Simulation summary

Within DFT (r2SCAN), O at the Σ5 (310)[001] symmetric tilt grain boundary in bcc Mo (interstitial, 1.27 solute atoms per nm²) is found to have a minimum O-Mo distance of 2.12 Å, a QTAIM (Bader) atomic charge of the O solute of -1.26 e and an expansion normal to the boundary relative to the clean boundary of 0.04 Å.